Computed values

crystal  case  theory  remark  EB(Ti 2p3/2) − EB(substrate Ti 2p3/2) [eV]
hydroxylated anatase TiO2(001) surface (4.7 terminal OH/nm²)  Ti atom (in Br2HOTi; bonded to O and 2 Br, and to 2 O of the surface) of the adsorbed product of the step O-TiBr3* + H2O → O-TiBr2(OH)* + HBr (earlier: TiBr4 binds at O-H and loses Br as HBr), at a coverage of 0.78/nm²  HSE06 ΔSCF on r2SCAN+rVV10 geometries  its lab check passed, but had no case like this; the real surface's full reconstruction is left out; the product may have lower forms; less sure for a transition metal in a compound  -0.86